compound & space group & functional & remark & result \\
\hline
Mn3V(PO4)6 & R3 & HSE06 & - & calculated E$_{g}$^dir 0.25 eV \\
monoclinic Tl$_{3}$Pb$_{2}$TaS$_{6}$ & C2/m, no. 12 & HSE06 & - & calculated E$_{g}$^dir 1.61 eV; calculated band gap including spin-orbit coupling 1.39 eV; calculated direct gap E$_{g}$,dir with spin-orbit coupling included 1.45 eV \\
monoclinic Cs$_{2}$Rb$_{3}$NaCl$_{6}$ & C2/m, no. 12 & r2SCAN+rVV10 & - & calculated E$_{g}$^dir 5.34 eV \\
tetragonal Li$_{2}$Sc$_{2}$NiPdPb$_{2}$ & P$\bar{4}$m2, no. 115 & r2SCAN & - & calculated E$_{g}$^dir 0.46 eV; calculated band gap including spin-orbit coupling 0.26 eV \\
monoclinic VF$_{4}$ & C2/c, no. 15 & HSE06 & - & calculated E$_{g}$^dir 3.15 eV \\
triclinic LiAu$_{2}$Br$_{5}$ & P1, no. 1 & HSE06 & - & calculated E$_{g}$^dir 1.23 eV; calculated band gap including spin-orbit coupling 1.21 eV; calculated direct gap E$_{g}$,dir with spin-orbit coupling included 1.22 eV \\
orthorhombic K$_{4}$AgAt$_{3}$ & Cmmm, no. 65 & HSE06 & - & calculated E$_{g}$^dir 2.23 eV; calculated band gap including spin-orbit coupling 2.20 eV; calculated direct gap E$_{g}$,dir with spin-orbit coupling included 2.20 eV \\
Fe3(SO4)4·14H2O & P-1 & r2SCAN+U+rVV10 & - & calculated E$_{g}$^dir 0.11 eV \\
tetragonal Na$_{2}$YAcF$_{8}$ & I$\bar{4}$m2, no. 119 & HSE06 & - & calculated E$_{g}$^dir 8.75 eV; calculated band gap including spin-orbit coupling 8.57 eV; calculated direct gap E$_{g}$,dir with spin-orbit coupling included 8.74 eV \\
triclinic NH$_{4}$SmHP$_{3}$O$_{10}$ & P$\bar{1}$, no. 2 & HSE06 & 4f levels left out & calculated E$_{g}$^dir 7.61 eV \\
Rb3K3Te2S4 & P-62m & HSE06 & - & calculated E$_{g}$^dir 1.73 eV; calculated band gap including spin-orbit coupling 0.99 eV; calculated direct gap E$_{g}$,dir with spin-orbit coupling included 1.74 eV \\
CsTlPdCl4 & Pmmm & HSE06 & - & calculated E$_{g}$^dir 2.91 eV; calculated band gap including spin-orbit coupling 2.77 eV; calculated direct gap E$_{g}$,dir with spin-orbit coupling included 2.90 eV \\
orthorhombic Sr$_{2}$PbSe$_{3}$ & Immm, no. 71 & HSE06 & - & calculated E$_{g}$^dir 2.62 eV; calculated band gap including spin-orbit coupling 2.10 eV; calculated direct gap E$_{g}$,dir with spin-orbit coupling included 2.10 eV \\
orthorhombic Co$_{2}$O$_{3}$F & Cmcm, no. 63 & HSE06 & - & calculated E$_{g}$^dir 1.02 eV \\
C11H18O4 & P21 & HSE06 & - & calculated E$_{g}$^dir 6.20 eV; calculated band gap including spin-orbit coupling 6.16 eV \\
monoclinic C$_{2}$H$_{10}$ClN$_{2}$O$_{2}$P & P2$_{1}$, no. 4 & r2SCAN+rVV10 & - & calculated E$_{g}$^dir 5.95 eV \\